DFT results

Formula & Space group & Case & Method & Remark & Electron band mass [m0] \\
\hline
ordered Mg0.5Hg0.5GeP2 & #82 & [001] axis strained uniaxially by +2.4% & PBEsol+D3 & - & 0.11 \\
C6H11NO2 & #2 & uniaxially strained by +1.5% along [010], zero transverse strain & r²SCAN+D3(BJ)-ATM & doubtful: a label or description may not fit the structure that was computed & 2.36 \\